First-principles data

gas-phase oxidative addition Ru(Me-amd)2(CO) + CH4 → RuH(Me-amd)2(CH3)(CO), Me-amd: N,N'-dimethylacetamidinate / ωB97X-D3(BJ) (remark: a species has a lower, rearranged form; the path may end in a higher isomer of the product) / Hirshfeld charge on Ru in the product 0.48 e